DFT results

compound & space group & functional & volume per atom [Å^3/atom] \\
\hline
monoclinic Al₄SiO₈ & C2/m & rigid-ion Morse (force field) & 9 \\
tetragonal PtAg₂Au₃ & P4mm & DFT-LDA & 16 \\
monoclinic Zn₄SnGe₃O₁₂ & Cm & DFT (PBE) & 15 \\
monoclinic Ga₂AlBP₄ & Pm & PET-MAD-S 1.6 (machine-learned potential) & 18 \\